Simulation summary

amorphous In-Ga-Zn oxide (In:Ga:Zn = 1:4:1), Ga atom (neighbours O at 1.84, 1.86 and 1.95 Å; H at 1.56 Å; nearest metal Zn at 2.81 Å; 1.56 Å from the defect) at an O vacancy holding two H (charge 0; as two H on metals; the missing O was bonded to 1 In, 1 Ga and 1 Zn; nearest metals Ga at 1.7 Å, Zn at 2.1 Å, In at 2.3 Å, Ga at 3.3 Å and Ga at 3.7 Å) | LAK ΔSCF on r²SCAN geometries (remark: not checked against measurements; a learned potential made the glass) | Ga 2p core-level shift (CLS) from the mean Ga binding energy in the pristine film 0.14 eV
non-crystalline HfO₂ layer over a non-crystalline In₃GaZn₂O₈ underlayer, Ga atom (bonded to 3 O at 1.83 to 1.88 Å and 1 N at 1.87 Å; bonded to the added N; 1.0 Å into the amorphous In3GaZn2O8 from the interface) at N on O's site with added H (charge 0; 0.9 Å into the amorphous In3GaZn2O8 from the interface) in a stack | HSE06 ΔSCF (remark: atoms' shifts narrowly missed their lab check; one small model of the interface) | Ga 2p BE shift (reference: mean peak position inside the amorphous In₃GaZn₂O₈, defect absent) -0.16 eV
amorphous Ga-Zn oxide (Ga:Zn = 5:1), Ga atom (neighbours O at 1.87, 1.95, 2.00 and 2.02 Å; H at 1.69 Å; nearest metal Ga at 2.99 Å; 1.69 Å from the defect) at an O vacancy holding two H (charge 0; as two H on metals; the missing O was bonded to 2 Ga and 1 Zn; nearest metals Ga at 1.7 Å, Ga at 1.9 Å, Zn at 2.0 Å, Ga at 3.0 Å and Ga at 3.2 Å) | r²SCAN ΔSCF (remark: not checked against measurements; a learned potential made the glass) | Ga 2p core-level shift (CLS) from the mean Ga binding energy in the pristine film -0.37 eV
non-crystalline In-Ga oxide of metal composition In:Ga = 1:5, Ga atom (with a share of the trapped electrons; neighbours O at 1.90, 1.91 and 1.92 Å; H at 2.17 Å; nearest metal Ga at 2.38 Å; 1.44 Å from the defect) at an O vacancy holding one H (charge -1; as H on metal; the missing O was bonded to 1 In and 2 Ga; nearest metals Ga at 1.4 Å, Ga at 1.6 Å, In at 2.4 Å, Ga at 2.8 Å and Ga at 3.4 Å) | LAK ΔSCF on r²SCAN geometries (remark: not checked against measurements; a learned potential made the glass; metals trap two of the electrons, and in HSE06 such forms are almost never as stable as charge +1; without the cell's charged background, about 0.2 eV higher per unit of positive charge) | Ga 2p core-level shift (CLS) from the mean Ga binding energy in the pristine film -0.59 eV
a-Ga₂O₃, Ga atom (with a share of the trapped electrons; neighbours O at 1.87, 1.88 and 1.91 Å; nearest metal Ga at 2.40 Å; 3.31 Å from the defect) at interstitial H (charge -1; as a hydroxyl; nearest metals Ga at 2.3 Å, Ga at 2.3 Å, Ga at 2.4 Å, Ga at 2.5 Å and Ga at 2.9 Å) | r²SCAN ΔSCF (remark: not checked against measurements; a learned potential made the glass; metals trap two of the electrons; includes a lasting rearrangement of the glass; without the cell's charged background, about 0.2 eV higher per unit of positive charge) | Ga 2p core-level shift (CLS) from the mean Ga binding energy in the pristine film -0.54 eV
amorphous InGaZnO₄ quenched at 270 K/ps, metal atom (of those within 4 Å) whose 1s level changes most at interstitial H (charge +1) | r²SCAN ΔSCF (remark: not checked against measurements; a learned potential made the glass; without the cell's charged background, about 0.2 eV higher per unit of positive charge; some sites include a lasting rearrangement of the glass) | Ga 2p core-level shift (CLS) averaged over 14 Ga sites and referenced to the mean Ga binding energy in the defect-free film 0.35 eV | ΔEB(Ga 2p) relative to the Ga average in the defect-free film (minimum of 14 Ga sites) -0.08 eV | Ga 2p core-level shift (CLS) from the mean Ga 2p BE of the defect-free film, maximum across the 14 sites that are Ga 0.63 eV | Ga 2p core-level shift (CLS) averaged over the 10 sites with 4 O as bonded neighbours and referenced to the mean Ga binding energy in the defect-free film 0.37 eV | Ga 2p core-level shift (CLS) averaged over the 4 sites with 5 O as bonded neighbours and referenced to the mean Ga binding energy in the defect-free film 0.28 eV | Zn 2p core-level shift (CLS) averaged over 13 Zn sites and referenced to the mean Zn binding energy in the defect-free film 0.43 eV
non-crystalline Ga-Zn oxide of metal composition Ga:Zn = 2:1, Ga atom (neighbours O at 1.84, 1.90, 2.04 and 2.18 Å; H at 1.55 Å; nearest metal Ga at 2.85 Å; 1.55 Å from the defect) at an O vacancy holding one H (charge -1; as H on metal; the missing O was bonded to 3 Ga; nearest metals Ga at 1.7 Å, Ga at 1.8 Å, Ga at 2.2 Å, Zn at 2.9 Å and Ga at 3.1 Å) | HSE06 ΔSCF on r²SCAN geometries (remark: not checked against measurements; a learned potential made the glass; metals trap two of the electrons; without the cell's charged background, about 0.2 eV higher per unit of positive charge) | Ga 2p core-level shift (CLS) from the mean Ga binding energy in the pristine film -0.49 eV
non-crystalline In-Ga oxide of metal composition In:Ga = 1:1, Ga atom (with a share of the trapped electrons; neighbours O at 1.91, 1.92 and 1.94 Å; nearest metal In at 2.69 Å; 1.72 Å from the defect) at an O vacancy holding one H (charge -1; as H on metal; the missing O was bonded to 3 In and 1 Ga; nearest metals In at 1.6 Å, Ga at 1.7 Å, In at 2.4 Å, In at 2.4 Å and Ga at 3.6 Å) | HSE06 ΔSCF on r²SCAN geometries (remark: not checked against measurements; a learned potential made the glass; metals trap two of the electrons, and in HSE06 such forms are almost never as stable as charge +1; without the cell's charged background, about 0.2 eV higher per unit of positive charge) | Ga 2p core-level shift (CLS) from the mean Ga binding energy in the pristine film 0.20 eV